Calculated properties

r2SCAN predicts that an In atom (neighbours O at 2.02, 2.12, 2.25 and 2.43 Å; H at 1.80 Å; nearest metal In at 3.27 Å; 1.8 Å from the defect) at an O vacancy holding one H (charge 0; as H on metal; the missing O was bonded to 3 In and 1 Ga; nearest metals In at 2.1 Å, In at 2.4 Å, Ga at 2.6 Å, In at 3.0 Å and In at 3.0 Å) in amorphous In-Ga-Zn oxide (In:Ga:Zn = 4:1:1) (remark: a learned potential made the glass; this form is never the stable one in HSE06) has a s contribution to the local spin moment in the PAW sphere of 0.004 electrons, a np↑ − np↓ within the atomic PAW sphere of 0.005 electrons and a d contribution to the atomic spin moment inside the PAW sphere of 0.001 electrons.
LAK ΔSCF on r2SCAN geometries gives a Zn atom (neighbours O at 1.98, 2.05, 2.09 and 2.33 Å; H at 1.74 Å; nearest metal In at 3.10 Å; 1.74 Å from the defect) at interstitial H (charge -1; as H on metal; nearest metals Zn at 1.7 Å, In at 2.0 Å, Zn at 2.1 Å, Ga at 2.7 Å and Ga at 3.4 Å) in amorphous InGaZnO4 (cooled at 270 K/ps) (remark: not checked against measurements; a learned potential made the glass; usually not the lowest form at this charge; without the cell's charged background, about 0.2 eV higher per unit of positive charge) a ΔBE(Zn 2p) relative to the Zn mean in the defect-free film of 0.24 eV.
LAK on r2SCAN geometries predicts that an O atom (bonded to 2 In and 2 Zn at 1.94 to 2.27 Å) in amorphous phase of In-Ga-Zn-O with 3:1:2 cation stoichiometry (undefected host, quenched structure no. 5) (remark: such values missed their lab check; a learned potential made the glass) has a NQCC C_Q for ¹⁷O of 0.77 MHz.
HSE06 on r2SCAN geometries predicts that an In atom (bonded to 6 O; 2.81 Å from the defect) at an O vacancy (charge +2; the missing O was bonded to 4 In; nearest metals In at 1.9 Å, In at 2.3 Å, In at 2.6 Å, In at 2.8 Å and In at 3.0 Å) in amorphous form of In₂O₃ (remark: such values missed their lab check, which had only other elements; a learned potential made the glass) has a ¹¹⁵In quadrupolar coupling constant C_Q of -204 MHz.
PBEsol predicts that wurtzite GaN with 16.7% Sc on the cation sublattice (fully relaxed, one Ga₄₀Sc₈N₄₈ SQS, uniform switching through the layered hexagonal (P6_3/mmc) structure) (remark: not checked against measurements) has a polarisation switching barrier of 315.3 meV per formula unit and a total energy change on polarization reversal with the dopant configuration frozen of 0.2 meV per formula unit.
rev-vdW-DF2 predicts that the reaction SiHOC(CH3)(CHC(CH3)(O))* → acac* + SiH* on Ni/Si-terminated NiSi(111) (acac: acetylacetonate) (remark: not checked against measurements) has a reaction energy relative to isolated adsorbed species, without coadsorbate interactions of -0.67 eV.
CCSD(T)-corrected RPA+rSE//r2SCAN+rVV10 gives AlMe2Cl adsorbed on Si(111), with one OH on each top Si atom (molecular adsorption, coverage 0.87 nm⁻²) (remark: not checked against measurements; an idealized termination; counts from the monomer, though the vapour can be largely dimers) an adsorption energy, negative when adsorption is favourable of -1.48 eV.
r2SCAN+rVV10 gives the reaction H2S(g) → S(surface) + H2(g) on initially unpassivated molybdenum (100) surface with sulfur adsorbed to an areal density of 2.5 atoms/nm² (0.79 nm² surface cell) (remark: this method missed its lab check; r2SCAN+rVV10's magnetism here may be an artefact) a coverage-averaged reaction energy, 0 → this coverage of -3.75 eV.